Calculated properties

formula, system, theory, remark, result
zincblende Si0.5Ge0.5, "Mn(Si), an ordered alloy, charge -1, spin 2, about Cs symmetry, nucleus: Si with 4 Ge at 2.37 to 2.41 Å, 3.95 Å from the atom with the most spin, mean of 2 alike", HSE, may be spin-contaminated, spin-up minus spin-down electron count in the atom's Voronoi cell 0.011 electrons; spin-up minus spin-down s occupation in the atom's PAW sphere 0.002 electrons; integrated p spin density inside the atomic PAW sphere 0.002 electrons; N_d↑ − N_d↓ in the atom's PAW sphere 0.001 electrons
Rh(acac)(CO)(ads) on Rh(100), acac: acetylacetonate, rev-vdW-DF2, -, shortest bond from adsorbate Rh to surface Rh 2.57 Å; closest C(ads)–Rh(surf) contact 1.97 Å; closest O(ads)–Rh(surf) contact 2.01 Å; maximum C-C bond length within the adsorbate 1.52 Å; intra-adsorbate Rh–O bond length 2.14 Å; longest carbon-oxygen bond length in the adsorbate 1.36 Å